{"formula": "BaPt3", "sg": "R-3m", "case": "(11-20) surface, 6.8 Å film", "xc": "HSEsol+SOC", "density of states within about 0.2 eV of the Fermi level [states/eV per atom]": 0.565}
{"formula": "Rh5In6", "sg": "Immm", "case": "(001)-oriented surface, d_slab = 6.8 Å", "xc": "HSEsol", "density of states within about 0.2 eV of the Fermi level [states/eV per atom]": 0.362}
{"formula": "Pt2Ag", "sg": "P-3m1", "xc": "HISS", "density of states within about 0.2 eV of the Fermi level [states/eV per atom]": 0.612, "mean Fermi velocity [10⁵ m/s]": 7.170}
{"formula": "Nb3MoRu", "sg": "Cmcm", "case": "(001) surface, 9.0 Å film", "xc": "r²SCAN+SOC", "density of states within about 0.2 eV of the Fermi level [states/eV per atom]": 0.758}
{"formula": "BaPdSn", "sg": "P2_13", "case": "(110)-oriented surface, d_slab = 10.0 Å", "xc": "PBEsol", "density of states within about 0.2 eV of the Fermi level [states/eV per atom]": 0.485}
{"formula": "Sc5IrPt4", "sg": "P4/mmm", "xc": "r2SCAN", "density of states within about 0.2 eV of the Fermi level [states/eV per atom]": 0.521}
{"formula": "Zr2Co2Au", "sg": "P4/mbm", "case": "(101)-oriented surface, d_slab = 10.3 Å", "xc": "r2SCAN", "density of states within about 0.2 eV of the Fermi level [states/eV per atom]": 0.755}
{"formula": "LuCuAl", "sg": "P-62m", "case": "(10-10) surface, 18.1 Å film", "xc": "BEEF-vdW", "remark": "doubtful", "density of states within about 0.2 eV of the Fermi level [states/eV per atom]": 0.551}
{"formula": "HfTi2Al2", "sg": "P4/mbm", "case": "(100) surface, 14.7 Å film", "xc": "mBEEF", "density of states within about 0.2 eV of the Fermi level [states/eV per atom]": 1.061}
{"formula": "RuIr4Co3", "sg": "P4/mmm", "case": "(110)-oriented surface, d_slab = 5.6 Å", "xc": "r²SCAN+rVV10", "remark": "doubtful", "density of states within about 0.2 eV of the Fermi level [states/eV per atom]": 0.993, "spin polarisation near the Fermi level [%]": -21.28, "largest spin moment on one atom [μB]": 2.154}
{"formula": "RuPt8", "sg": "I4/mmm", "case": "(110)-oriented surface, d_slab = 11.7 Å", "xc": "PBEsol", "density of states within about 0.2 eV of the Fermi level [states/eV per atom]": 1.764}
{"formula": "Sc3IrGa2Al3", "case": "(10-10) slab, thickness ≈ 12 Å, indices referred to the ordered cell, Si substituted for the outermost Ga", "xc": "PBEsol", "density of states within about 0.2 eV of the Fermi level [states/eV per atom]": 0.509}
{"formula": "TaNbMo2", "sg": "Cmm2", "case": "(010)-oriented surface, d_slab = 11.4 Å", "xc": "r²SCAN+SOC", "density of states within about 0.2 eV of the Fermi level [states/eV per atom]": 0.781}
{"formula": "Zr2Ni3Sn2", "sg": "R3m", "case": "(11-20)-oriented surface, d_slab = 10.9 Å", "xc": "HISS", "density of states within about 0.2 eV of the Fermi level [states/eV per atom]": 0.253}
{"formula": "Fe2Ni", "sg": "Cmcm", "case": "(001)-oriented surface, d_slab = 6.8 Å", "xc": "PBEsol", "density of states within about 0.2 eV of the Fermi level [states/eV per atom]": 1.055, "spin polarisation near the Fermi level [%]": -59.91, "largest spin moment on one atom [μB]": 2.906}
{"formula": "Co5Ni2", "sg": "C2/m", "case": "(001)-oriented surface, d_slab = 16.2 Å", "xc": "HSE06", "density of states within about 0.2 eV of the Fermi level [states/eV per atom]": 0.210, "spin polarisation near the Fermi level [%]": -10.19, "largest spin moment on one atom [μB]": 2.313}
{"formula": "LaCuAlSi2", "sg": "I-4m2", "case": "(100) surface, 6.1 Å film", "xc": "r2SCAN", "density of states within about 0.2 eV of the Fermi level [states/eV per atom]": 0.531}
{"formula": "La4Sc", "case": "(110) slab, film thickness ~8 Å, {100}-oriented with respect to the parent cubic axes, Y in place of the outermost La", "xc": "HSE06", "density of states within about 0.2 eV of the Fermi level [states/eV per atom]": 1.528}
{"formula": "Ag8Ge", "sg": "I4/mmm", "case": "(100)-oriented surface, d_slab = 4.3 Å", "xc": "LDA", "remark": "doubtful", "density of states within about 0.2 eV of the Fermi level [states/eV per atom]": 0.410}
{"formula": "Hf4RhPd", "sg": "Cmmm", "xc": "PBEsol", "density of states within about 0.2 eV of the Fermi level [states/eV per atom]": 0.624}
{"formula": "TaWS3Se", "sg": "Cm", "case": "sheet, 1 layer", "xc": "HSEsol", "density of states within about 0.2 eV of the Fermi level [states/eV per atom]": 0.308}
{"formula": "Ti4Ru5Ge", "sg": "P4/mmm", "xc": "r2SCAN", "remark": "doubtful", "density of states within about 0.2 eV of the Fermi level [states/eV per atom]": 0.196}
{"formula": "HfNb2Mo8", "sg": "C2/m", "case": "(110)-oriented surface, d_slab = 9.3 Å", "xc": "rev-vdW-DF2", "density of states within about 0.2 eV of the Fermi level [states/eV per atom]": 0.976}
{"formula": "Ag9Cu", "sg": "P4/m", "case": "(110)-oriented surface, d_slab = 4.5 Å", "xc": "PBEsol", "remark": "doubtful: the k-mesh, or the interpolation on it, may be too coarse", "density of states within about 0.2 eV of the Fermi level [states/eV per atom]": 0.243}